DFT results

Formula  Space group  Method  Energy of mixing from In6NP4As and Ga6NP4As in the R3 structure [meV/atom]
InGa5NP4As  R3  LC-ωPBE  3.323